Simulation summary

r2SCAN meta-GGA predicts that BiAg₂Pd₃ (Cmmm) has a ΔEf of -0.14 eV atom⁻¹.